orthorhombic RbKAu₂ intermetallic [Amm2], (110) surface, 10.0 Å slab | DFT-r2SCAN | E_vac − E_CBM: 2.41 eV
tetragonal Ca₄Zn₃In intermetallic [I4/mmm], (100) surface, 13.0 Å slab | DFT (LDA) | N(E) within ~0.2 eV of E_F: 0.696 states/eV per atom
cubic CrRh₃ intermetallic [Pm3̄m], (111) surface, 4.3 Å slab | SevenNet-l3i5 (machine-learned potential) | specific surface energy: 1.40 J/m²
FeAs (iron arsenide), (001) film, about 9 Å thick, with bismuth in place of the outermost arsenic | DFT-HSE06 | calculated bandgap: 0.00 eV
triclinic SnCd₂SeS₃ [P1] | DFT-PBEsol | ΔE_f: -0.49 eV/atom
hexagonal Nb₂Co₁₂P₇ (niobium cobalt phosphide) [P6̄], neutral Vac_P defect (next to 7 Co and 2 Nb), simulation box of 42 atoms | DFT-HSE06 | N(E) within ~0.4 eV of E_F: 0.202 states/eV per atom | spin polarization around the Fermi energy: 29.55 % | net spin magnetic moment per cell: 23.04 Bohr magnetons | largest local spin magnetic moment μ_spin: 1.617 Bohr magnetons
Cd5S2Se3 [Cm] | AK13 | calculated bandgap: 2.25 eV
trigonal PbB₂O₃F₂ [P31m] | DFT (LDA) | average electron effective mass: 0.97 m₀
orthorhombic KMgAgSe₂ (potassium magnesium silver selenide) [Cmme] | DFT-r2SCAN | lattice parameter a: 6.246 Å | unit-cell edge length b: 14.23 Å | lattice parameter c: 6.241 Å
CoPd5As [P4/mmm], neutral Co vacancy, 28-atom cell, from the pure elements | DFT-r2SCAN | ΔE_f: 1.31 eV
Na2FeBr4 [Cmmm], Cl substituting for Br (4-fold site), 1 in 16 | DFT-r2SCAN | net spin magnetic moment per cell: 16 Bohr magnetons | largest local spin magnetic moment μ_spin: 3.633 Bohr magnetons
tetragonal Zr₃TiRh₄ intermetallic [P4/mmm] | DFT-PBEsol | stiffness matrix element C33: 222.2 GPa | stiffness matrix element C44: 40.65 GPa | ν_H: 0.432 | polycrystalline P-wave velocity: 4.863 km/s | polycrystalline shear wave velocity: 1.684 km/s | Debye temperature derived from elastic moduli: 224.0 K